tetragonal tin monoxide, point defect Znᵢ
functional: r2SCAN+rVV10
Bader charge on Zn for defect charge state q = +2: 0.22 e

bare wurtzite ZnO(10-10), top Zn atom (originally bonded to 3 O) carrying 2 Cl and 1 NMe3 (the surface has 2 H on its O atoms), 1.34 nm² cell
functional: r2SCAN+rVV10
remark: a state may be metastable
Bader charge on Zn: 1.25 e
summed ligand Bader charge: -1.19 e
outward atomic displacement of Zn: 1.84 Å
bond length from the Zn atom to its nearest bonded surface atom: 2.06 Å
CN of Zn to the surface (remaining bonds, excluding ligands): 2

anatase (titanium dioxide), point defect Zn_Ti
functional: r2SCAN
remark: this charge state isn't settled
Bader charge on Zn for defect charge state q = +4: 1.43 e
Bader charge on Zn for defect charge state q = +3: 1.45 e
Bader charge on Zn for defect charge state q = +1: 1.42 e
Bader charge on Zn for defect charge state q = -2: 1.44 e

fluorite calcium fluoride, point defect Zn_Ca
functional: r2SCAN
remark: this charge state isn't settled
Bader charge on Zn for defect charge state q = +1: 1.54 e

(100)-oriented δ-ZnCl₂ surface, top Zn atom (originally bonded to 4 Cl) carrying 1 CH3 (the surface has 1 Cl fewer), A = 1.82 nm² per surface cell
functional: r2SCAN+rVV10
remark: a state may be metastable
Bader charge on Zn: 1.11 e
summed ligand Bader charge: -0.36 e
outward atomic displacement of Zn: 0.16 Å
bond length from the Zn atom to its nearest bonded surface atom: 2.31 Å
CN of Zn to the surface (remaining bonds, excluding ligands): 3

α-quartz GeO2 (P3121), interstitial Zn
functional: r2SCAN
Bader charge on Zn for defect charge state q = +2: 1.38 e
Bader charge on Zn for defect charge state q = 0: 1.36 e

FeSi-type RuSi (P213), interstitial Zn
functional: r2SCAN
Bader charge on Zn for defect charge state q = +2: -0.39 e
Bader charge on Zn for defect charge state q = +1: -0.35 e

hafnon (hafnium silicate), point defect Zn_Si
functional: r2SCAN
Bader charge on Zn for defect charge state q = -2: 1.33 e